Computed values

With LDA, we obtain for a (11-20) slab of Li2UN2 [P-3m1] (6.9 Å thick film) a DOS near E_F (about ±0.2 eV) of 1.173 states/eV per atom, a spin polarisation in the vicinity of the Fermi level of 47.59 % and a largest local magnetic moment (spin contribution) of 1.482 μ_B.